Calculated properties

We ran HSEsol on AlGa3AsSb2P in #6 and found that its volume is 24.4 A^3/atom. When PoCl in C2/m (+0.75% biaxial strain in the (001) plane) is calculated with LDA (remark: doubtful: it relaxed to a cell whose proportions differ from the given one's by over 8%), the lowest q = 0 optical phonon frequency ν_opt (minus sign if imaginary) is 35.31 cm^-1. We ran WC on GeSn3Te3Se in #38 (remark: doubtful: it includes the strain energy of another functional's geometry) and found that its formation energy is -0.25 eV atom⁻¹. We ran PET-OMAD-S (machine-learned potential) on MgV2S6 (magnesium vanadium sulfide) in #12 and found that its volume is 22.4 A^3/atom. When ordered Hg0.5Zn0.5S in #156 is calculated with GGA-PBEsol, the lowest q = 0 optical phonon frequency ν_opt (minus sign if imaginary) is 21.42 cm^-1. We ran PET-OMat-S+D3(BJ) (machine-learned potential) on BaSr2Mg6N6 (barium strontium magnesium nitride) in #162 and found that its bulk modulus is 94 GPa. When TlScGeF6 in #149 is calculated with GGA-PBEsol (remark: without LO-TO splitting), the highest phonon wavenumber at q = 0 (without LO–TO splitting) is 467 cm^-1. When RbK2LaBr6 in R3 (-0.5% biaxial strain in the (0001) plane) is calculated with r²SCAN, the volume is 41.6 A^3/atom.